Simulation summary

We ran r2SCAN+rVV10//rev-vdW-DF2 on the gas-to-solid reaction forming one TiSi2(s) from Ti(C6H6)2(g) and 2 SiH2Cl2(g), with 2 C6H6(g) and 4 HCl(g) as by-products (remark: this method missed its lab check, putting depositions too far uphill) and found that its electronic reaction energy is 1.52 eV, its reaction free energy with each gas at 1 bar (200 °C) is -0.28 eV, its reaction free energy with each gas at 1 bar (300 °C) is -0.65 eV and its reaction free energy with each gas at 1 bar (400 °C) is -1.01 eV.
When the reaction MoO2F2(g) + 2 H2(g) + 2/3 NH3(g) → Mo(s) + 1/3 N2(g) + 2 H2O(g) + 2 HF(g) is calculated with optB88-vdW//rev-vdW-DF2 (remark: this method missed its lab check, putting depositions too far uphill), the electronic reaction energy is 1.30 eV, the reaction free energy with each gas at 1 bar (200 °C) is 1.06 eV, the reaction free energy with each gas at 1 bar (300 °C) is 0.96 eV and the reaction free energy with each gas at 1 bar (400 °C) is 0.85 eV.
When the reaction Pt(CH3)2(CO)2(g) + 2 SiH3Cl(g) → PtSi(s) + SiCl2(g) + 2 CO(g) + 3 H2(g) + 2 CH3(g) is calculated with r2SCAN+rVV10//rev-vdW-DF2 (remark: this method missed its lab check, putting depositions too far uphill), the electronic reaction energy is 3.95 eV, the reaction free energy with each gas at 1 bar (200 °C) is 0.41 eV, the reaction free energy with each gas at 1 bar (300 °C) is -0.23 eV and the reaction free energy with each gas at 1 bar (400 °C) is -0.87 eV.
We ran r2SCAN+rVV10//rev-vdW-DF2 on the reaction Ir(EtCp)(chd)(g) + 69/2 H2O2(g) → Ir(s) + 13 CO2(g) + 43 H2O(g) (chd: 1,3-cyclohexadiene) (remark: this method missed its lab check, putting depositions too far uphill) and found that its electronic reaction energy is -110.92 eV, its reaction free energy with each gas at 1 bar (200 °C) is -124.98 eV, its reaction free energy with each gas at 1 bar (300 °C) is -127.76 eV and its reaction free energy with each gas at 1 bar (400 °C) is -130.46 eV.
We ran RPBE//rev-vdW-DF2 on the overall reaction MoI4 (g) + 3SiH3N(CH3)2 (g) → MoSi2 (s) + SiI4 (g) + 3CH3NCH2 (g) + 6H2 (g) (remark: this method missed its lab check, putting depositions too far uphill) and found that its electronic reaction energy is 0.98 eV, its reaction free energy with each gas at 1 bar (200 °C) is -2.94 eV, its reaction free energy with each gas at 1 bar (300 °C) is -3.61 eV and its reaction free energy with each gas at 1 bar (400 °C) is -4.28 eV.
We ran rev-vdW-DF2 on the reaction Ru(EtCp)2(g) + 5 CH3CH2OH(g) → Ru(s) + 5 CH3CHO(g) + 7 C2H4(g) (remark: this method missed its lab check, putting depositions too far uphill) and found that its electronic reaction energy is 6.77 eV, its reaction free energy with each gas at 1 bar (200 °C) is 0.91 eV, its reaction free energy with each gas at 1 bar (300 °C) is -0.14 eV and its reaction free energy with each gas at 1 bar (400 °C) is -1.17 eV.
We ran r2SCAN+rVV10//rev-vdW-DF2 on the reaction 1/2 [RhCl(PF3)2]2(g) + 1/6 (CH3)2NNH2(g) → Rh(s) + 2 PF3(g) + 1/3 HCN(g) + HCl(g) (remark: this method missed its lab check, putting depositions too far uphill) and found that its electronic reaction energy is 2.20 eV, its reaction free energy with each gas at 1 bar (200 °C) is -0.05 eV, its reaction free energy with each gas at 1 bar (300 °C) is -0.46 eV and its reaction free energy with each gas at 1 bar (400 °C) is -0.87 eV.
When the reaction Co(CH2CHCH2)(CO)3(g) + 2 SiH3N(CH3)2(g) → CoSi2(s) + 2 CH3NCH2(g) + 3/2 C2H2(g) + 3 CO(g) + 5 H2(g) is calculated with RPBE//rev-vdW-DF2 (remark: this method missed its lab check, putting depositions too far uphill), the electronic reaction energy is 6.46 eV, the reaction free energy with each gas at 1 bar (200 °C) is 0.21 eV, the reaction free energy with each gas at 1 bar (300 °C) is -0.90 eV and the reaction free energy with each gas at 1 bar (400 °C) is -2.01 eV.
When the reaction of gaseous WCl5 with 9/2 SiH3N(CH3)2(g) to give solid WSi2, 9/2 HN(CH3)2(g), 5/2 SiCl2(g) and 9/2 H2(g) is calculated with optB88-vdW//rev-vdW-DF2 (remark: this method missed its lab check, putting depositions too far uphill), the electronic reaction energy is 0.87 eV, the reaction free energy with each gas at 1 bar (200 °C) is -2.63 eV, the reaction free energy with each gas at 1 bar (300 °C) is -3.35 eV and the reaction free energy with each gas at 1 bar (400 °C) is -4.07 eV.
When the net deposition reaction TaI5 (g) + 13⁄12 Si3H8 (g) -> TaSi2 (s) + 5⁄4 SiI4 (g) + 13⁄3 H2 (g) is calculated with r2SCAN+rVV10//rev-vdW-DF2 (remark: this method missed its lab check, putting depositions too far uphill), the electronic reaction energy is -1.90 eV, the reaction free energy with each gas at 1 bar (200 °C) is -3.62 eV, the reaction free energy with each gas at 1 bar (300 °C) is -3.94 eV and the reaction free energy with each gas at 1 bar (400 °C) is -4.27 eV.
When the overall reaction Ni(PF3)4(g) + 2 SiH3N(CH3)2(g) = NiSi2(s) + 4 PF3(g) + 2 CH3NCH2(g) + 4 H2(g) is calculated with RPBE//rev-vdW-DF2 (remark: this method missed its lab check, putting depositions too far uphill), the electronic reaction energy is 2.87 eV, the reaction free energy with each gas at 1 bar (200 °C) is -2.37 eV, the reaction free energy with each gas at 1 bar (300 °C) is -3.31 eV and the reaction free energy with each gas at 1 bar (400 °C) is -4.25 eV.
When the reaction Co(iPr-dad)2(g) + AlI3(g) + 2 H2(g) → CoAl(s) + 4 C2H4(g) + 4 HCN(g) + 3/2 I2(g) + 4 CH4(g) (iPr-dad: 1,4-diisopropyl-1,4-diazabutadiene) is calculated with r2SCAN+rVV10//rev-vdW-DF2 (remark: this method missed its lab check, putting depositions too far uphill), the electronic reaction energy is 8.86 eV, the reaction free energy with each gas at 1 bar (200 °C) is 0.98 eV, the reaction free energy with each gas at 1 bar (300 °C) is -0.53 eV and the reaction free energy with each gas at 1 bar (400 °C) is -2.02 eV.
We ran rev-vdW-DF2 on the reaction TiI4(g) + 3/5 [AlI3]2(g) + 7/2 H2(g) → TiAl(s) + 1/5 AlI3(g) + 7 HI(g) (remark: this method missed its lab check, putting depositions too far uphill) and found that its electronic reaction energy is 6.98 eV, its reaction free energy with each gas at 1 bar (200 °C) is 5.26 eV, its reaction free energy with each gas at 1 bar (300 °C) is 4.95 eV and its reaction free energy with each gas at 1 bar (400 °C) is 4.64 eV.
We ran rev-vdW-DF2 on the reaction 5 MoO2Br2(g) + 18 SiHCl3(g) + 18 H2(g) → Mo5Si3(s) + 5 SiBr2(g) + 10 SiO(g) + 54 HCl(g) (remark: this method missed its lab check, putting depositions too far uphill) and found that its electronic reaction energy is 55.02 eV, its reaction free energy with each gas at 1 bar (200 °C) is 34.50 eV, its reaction free energy with each gas at 1 bar (300 °C) is 30.39 eV and its reaction free energy with each gas at 1 bar (400 °C) is 26.32 eV.
We ran rev-vdW-DF2 on the reaction 3 MoH2Cp2(g) + SiH3CH3(g) → Mo3Si(s) + 31/5 CpH(g) + 12/5 H2(g) (remark: this method missed its lab check, putting depositions too far uphill) and found that its electronic reaction energy is 0.14 eV, its reaction free energy with each gas at 1 bar (200 °C) is -3.19 eV, its reaction free energy with each gas at 1 bar (300 °C) is -3.88 eV and its reaction free energy with each gas at 1 bar (400 °C) is -4.56 eV.
When the reaction 6 Al(N(CH3)2)3(g) + 1/2 [ScBr3]2(g) → Al3Sc(s) + 3 AlBr(g) + 18 CH3NCH2(g) + 9 H2(g) is calculated with RPBE//rev-vdW-DF2 (remark: this method missed its lab check, putting depositions too far uphill), the electronic reaction energy is 25.37 eV, the reaction free energy with each gas at 1 bar (200 °C) is 5.18 eV, the reaction free energy with each gas at 1 bar (300 °C) is 1.66 eV and the reaction free energy with each gas at 1 bar (400 °C) is -1.88 eV.